Calculated properties

When SnGeSeTe in #47 is calculated with DFT (PBEsol), the atomic volume is 26 A^3/atom.

We ran DFT (PBEsol) on MnPtCoSn in F-43m and found that its atomic volume is 15 A^3/atom.

When Ga2AlBP3Sb in #156 is calculated with DFT (PBEsol), the atomic volume is 20 A^3/atom.

We ran optB86b-vdW on Pd4Ag2MgZn in #123 and found that its atomic volume is 15 A^3/atom.